DFT results

## P substituting for W at the (211) twin boundary in C11b WSi2, W-site substitution at the loosest site, GB area per solute 0.85 nm²
r²SCAN results
remark: not checked against measurements
solute segregation energy, referenced to a substitutional site in bulk WSi2 (negative values favour segregation): -2.08 eV